First-principles data

Calculations on a random solid solution of Ti3Ga0.5Ge0.5C2 (space group P63/mmc) with r²SCAN yield an alloy formation energy relative to the end members of -9.7 meV per atom, a mixing enthalpy interaction parameter of -0.232 eV per shared site, a ρ of 5.35 g/cc and an excess volume relative to Vegard's law of -0.1 %.
With r2SCAN with HSE06 band edges, we obtain for C on O's site in Ta2O5 (space group Cm) (site 4b at 0.43 0.27 0.38) an unpaired electron number in the q = +4 state of 0.00, an unpaired electron number in the q = 0 state of 0.00, an unpaired electron number in the q = -1 state of 1 and an unpaired electron number in the q = -2 state of 0.00.
Calculations on Ba2CoO4 (space group Pnma) with r2SCAN+U yield an energy above the convex hull of 0.0 meV per atom and a ρ of 5.61 g/cc.
Calculations on a (0 1 0)-oriented AgNiF5 surface (space group C2/c) (terminated by a half layer of F over 3 F) with r2SCAN+U yield an isotropic part of the surface stress tensor (positive for tension) of 0.1 N/m.